Crystal, Symmetry, System, Functional, Remark, Surface energy [J m-2]
HfPbO₃, No. 148, "(112̄0) slab, film 11.0 angstroms in thickness", BLYP, doubtful: it includes the strain energy of another functional's geometry, 0.59
AlRu₄Ta₃, No. 123, "(110) slab, film 8.6 angstroms in thickness", DFT-HSE06, doubtful: it includes the strain energy of another functional's geometry, 2.52
FeBi2HfO6, P21/c, "(010) surface, 9.0 Å film", DFT-HSE06, -, 0.69
TaNbNi, Fddd, "(100) surface, 3.8 Å film", MACE-MPA-0 (machine-learned potential), -, 2.31
SnPd₂La₂, No. 127, "(100) slab, film 11.7 angstroms in thickness", DFT-HSE06, doubtful: it includes the strain energy of another functional's geometry, 1.13
MgSrGe₃, No. 63, "(001) slab, film 4.0 angstroms in thickness", DFT-r2SCAN, doubtful: it includes the strain energy of another functional's geometry, 0.71
pyrite-type MgO₂, -, "(110) slab, film 5.1 angstroms in thickness", mBEEF, doubtful: it includes the strain energy of another functional's geometry, 1.93
GaCuMn, No. 189, "(101̄0) slab, film 14.1 angstroms in thickness", r2SCAN+rVV10, doubtful: it includes the strain energy of another functional's geometry, 1.60
Ru₄TiGe₃, No. 139, "(100) slab, film 6.4 angstroms in thickness", DFT-PBEsol, -, 1.82
VNbB, No. 139, "(100) slab, film 4.9 angstroms in thickness", r2SCAN+D3(BJ), -, 3.86
Ca₂NH, No. 166, "(112̄0) slab, film 14.1 angstroms in thickness", BEEF-vdW, doubtful: it includes the strain energy of another functional's geometry, 1.18
Ag₈AuPt₂, No. 12, "(001) slab, film 6.1 angstroms in thickness", DFT-PBEsol, -, 1.62
PtRh₅, No. 123, "(110) slab, film 7.6 angstroms in thickness", DFT-PBEsol, -, 2.71
SnRuLi₂O₆, No. 34, "(100) slab, film 9.8 angstroms in thickness", DFT-r2SCAN, -, 0.64
CoAl12, Im-3, "(001) surface, 3.7 Å film", optPBE-vdW, doubtful: it includes the strain energy of another functional's geometry, 1.01
AlNaSe₂, No. 140, "(100) slab, film 11.3 angstroms in thickness", DFT-HSE06, -, 0.14